Simulation summary

[PET-MAD-S 1.6 (machine-learned potential)] tiemannite (HgSe): formation energy from the elements = -0.26 eV/atom; vs measured: formation enthalpy -60 kJ/mol (α, 298.15 K, third-law evaluation, gas flow vapour pressure)
[HISS] FeNi7 in P-6m2: computed E_gap = 0.00 eV
[HSE12s+SOC] VNi4Si5 in P3m1: electronic density of states near the Fermi level (within about 0.2 eV) = 0.360 states/eV per atom
[PBEsol] KCdGeO3F in P-6m2: V/N = 17.0 Å3/atom
[vdW-DF-C09] Ag5Se2Cl in C2/m (remark: doubtful: it includes the strain energy of another functional's geometry): formation energy from the elements = -0.07 eV/atom
[PBEsol] VCrFe4Pt18 in I4/mmm, -2.4% biaxial strain in the (001) plane (remark: not the ground state): electronic density of states near the Fermi level (within about 0.4 eV) = 1.085 states/eV per atom, spin polarisation of the electronic states near the Fermi level = -12.90 %, highest spin magnetic moment among all atomic sites = 3.288 μ_B, E_strain = 20.10 meV atom⁻¹, mean in-plane stress σ_∥ (positive = tensile) = -9.704 GPa
[HSE06] InAl4NAs4 in R3m: computed E_gap = 0.00 eV
[ωB97X] Zn2SnSe4 in I-42m: computed lowest direct bandgap = 6.283 eV
[MACE-MPA-0 (machine-learned potential)] TiNbMo5 in Fmm2: V/N = 16.1 Å3/atom
[r2SCAN+D3(BJ)] C2H3P5O2 in P2_12_12_1 (remark: doubtful: it includes the strain energy of another functional's geometry): formation energy from the elements = -0.19 eV/atom
[PBEsol] Ni3AgCuIn3 in Pmm2: electronic density of states near the Fermi level (within about 0.2 eV) = 0.548 states/eV per atom
[r²SCAN] Ta2W9Mo in P-3m1, +0.8% biaxial strain in the (11-20) plane: electronic density of states near the Fermi level (within about 0.4 eV) = 0.368 states/eV per atom, E_strain = 3.013 meV atom⁻¹, mean in-plane stress σ_∥ (positive = tensile) = 3.891 GPa
[PBEsol] Ca2LaInS4 in Imma, Imma atomic arrangement with 46% mixed pairs: V/N = 24.5 Å3/atom
[PBEsol+DMFT] CoMn in P3m1: maximum long-time d-shell magnetic moment in the paramagnetic phase = 0.580 μ_B, largest equal-time local magnetic moment of any d shell = 2.121 μ_B, quasiparticle mass renormalization = 1.676
[LAK] Rh in R-3m: electronic density of states near the Fermi level (within about 0.2 eV) = 1.500 states/eV per atom, avg. Fermi velocity v_F = 4.060 10⁵ m/s
[SevenNet-0 (machine-learned potential)] Fe7Pt in P4/mmm: formation energy from the elements = -0.11 eV/atom
[GFN1-xTB (tight binding)] CV2 in P-3m1, -2% biaxial strain in the (11-20) plane: E_strain = 2.839 meV atom⁻¹, mean in-plane stress σ_∥ (positive = tensile) = -5.101 GPa
[vdW-DF3-opt2] KHgH3 in Pm-3m: formation energy from the elements = 0.02 eV/atom
[PET-MAD-S 1.6 (machine-learned potential)] WO2Br2 in P4/mmm: V/N = 25.2 Å3/atom
[LDA] 1T-TaS2: electronic density of states near the Fermi level (within about 0.2 eV) = 0.497 states/eV per atom, avg. Fermi velocity v_F = 5.299 10⁵ m/s
[MEAM (force field)] VNi in Pmma: energy relative to the CsCl-type phase = 49.25 meV atom⁻¹
[LDA] HfTaSnSe6 in Cm: electronic density of states near the Fermi level (within about 0.2 eV) = 0.270 states/eV per atom
[PBEsol] Au2Mg in P63/mmc: formation energy from the elements = -0.46 eV/atom
[r²SCAN] Hf3CrAl2C2 in P3m1, at the lattice parameters of Ti3CrAl2C2: electronic density of states near the Fermi level (within about 0.2 eV) = 0.367 states/eV per atom